DFT results

With r2SCAN+rVV10, we obtain for the tetragonal (P42/nmc) phase of ZrO2 doped with Al on 12.5% of cation sites, with 3.12% of the O sites vacant for charge compensation (in-plane cell vectors of the polar phase's (001) plane scaled by -2% biaxial strain, own orientation of lowest energy, one special quasi-random Zr28Al4O62 cell) (remark: the tetragonal cell is distorted, and is tetragonal only on average) a mean Bader net atomic charge on aluminum of 2.58 e, a mean Bader net atomic charge on zirconium of 2.69 e and a mean Bader net atomic charge on oxygen of -1.38 e. Calculations on Li/Ta co-doped rocksalt AlN with 8.33% Li and 8.33% Ta on the cation sites (cell and ions relaxed to zero stress, single Al40Li4Ta4N48 SQS cell) with r2SCAN+rVV10 yield a mean Bader net atomic charge on aluminum of 2.54 e, a mean Bader net atomic charge on tantalum of 2.64 e, a mean Bader net atomic charge on lithium of 0.88 e and a mean Bader net atomic charge on nitrogen of -2.41 e. With r2SCAN+rVV10, we obtain for Ga/La co-doped rocksalt AlN with 12.5% Ga and 12.5% La on the cation sites (cell and ions relaxed to zero stress, single Al36Ga6La6N48 SQS cell) a mean Bader net atomic charge on aluminum of 2.50 e, a mean Bader net atomic charge on lanthanum of 1.85 e, a mean Bader net atomic charge on gallium of 1.64 e and a mean Bader net atomic charge on nitrogen of -2.31 e. Calculations on polar orthorhombic (Pca21) Hf0.5Zr0.5O2 with Al on 12.5% of the cation sites and compensating vacancies on 3.12% of the O sites (clamped to the polar phase's (001) plane at 0% biaxial strain, in its own lowest orientation, one quasi-random Hf14Zr14Al4O62 cell) with r2SCAN+rVV10 (remark: the best-oriented polar phase is strongly distorted) yield a mean Bader net atomic charge on aluminum of 2.59 e, a mean Bader net atomic charge on hafnium of 2.72 e, a mean Bader net atomic charge on zirconium of 2.68 e and a mean Bader net atomic charge on oxygen of -1.39 e. With r2SCAN+rVV10, we obtain for AlN with dual cation substitution by In (4.17%) and Gd (4.17%) in the layered-hexagonal (h-BN-type) phase, layers held planar (cell and ions relaxed to zero stress, single Al44In2Gd2N48 SQS cell) a mean Bader net atomic charge on aluminum of 2.52 e, a mean Bader net atomic charge on indium of 1.64 e, a mean Bader net atomic charge on gadolinium of 1.85 e and a mean Bader net atomic charge on nitrogen of -2.46 e. Calculations on cation-anion co-doped ZrO2 (Al on 6.25% of metal sites, H on 3.12% of anion sites) in the antipolar orthorhombic Pbca phase (cell and ions relaxed to zero stress, single Zr30Al2O62H2 SQS cell) with r2SCAN+rVV10 yield a mean Bader net atomic charge on aluminum of 2.60 e, a mean Bader net atomic charge on zirconium of 2.68 e, a mean Bader net atomic charge on hydrogen of -0.62 e and a mean Bader net atomic charge on oxygen of -1.36 e. With r2SCAN+rVV10, we obtain for rock salt AlN with Fe on 4.17% of the cation sites (stress-free, one quasi-random Al46Fe2N48 cell) a mean Bader net atomic charge on aluminum of 2.54 e, a mean Bader net atomic charge on iron of 1.31 e and a mean Bader net atomic charge on nitrogen of -2.49 e. With r2SCAN+rVV10, we obtain for polar orthorhombic (Pca21) Hf0.75Zr0.25O2 with Al on 6.25% of the cation sites and compensating vacancies on 1.56% of the O sites (stress-free, one quasi-random Hf23Zr7Al2O63 cell) a mean Bader net atomic charge on aluminum of 2.59 e, a mean Bader net atomic charge on hafnium of 2.73 e, a mean Bader net atomic charge on zirconium of 2.68 e and a mean Bader net atomic charge on oxygen of -1.38 e. Calculations on layered hexagonal (held flat) Al0.67Sc0.33N with Y on 16.7% of the cation sites (clamped to the wurtzite phase's (0001) plane at +2% biaxial strain, one quasi-random Al24Sc16Y8N48 cell) with r2SCAN+rVV10 yield a mean Bader net atomic charge on aluminum of 2.49 e, a mean Bader net atomic charge on scandium of 1.87 e, a mean Bader net atomic charge on yttrium of 1.95 e and a mean Bader net atomic charge on nitrogen of -2.20 e. Calculations on magnesium and silicon co-doped zinc blende Al0.75Sc0.25N, 8.33 at.% Mg and 8.33 at.% Si on the cation sublattice (cell and ions relaxed to zero stress, single Al28Sc12Si4Mg4N48 SQS cell) with r2SCAN+rVV10 yield a mean Bader net atomic charge on aluminum of 2.48 e, a mean Bader net atomic charge on scandium of 1.86 e, a mean Bader net atomic charge on magnesium of 1.69 e, a mean Bader net atomic charge on silicon of 3.12 e and a mean Bader net atomic charge on nitrogen of -2.31 e.